First-principles data

## SrRhPdP2 (I-4m2)
DFT (r2SCAN) results
maximum ρλ over the transport axes: 24.3 ×10⁻¹⁶ Ω m²

## SrAgGa (P6$_3$/mmc, No. 194)
DFT (r2SCAN) results
maximum ρλ over the transport axes: 12.7 ×10⁻¹⁶ Ω m²